DFT results

quartz-type BAsO4 (space group P3121) / HSE06 / theoretical least direct gap 6.67 eV
Ge₂Li₄N₆Sr₃ (space group C2/m) / HSE06 / theoretical least direct gap 3.62 eV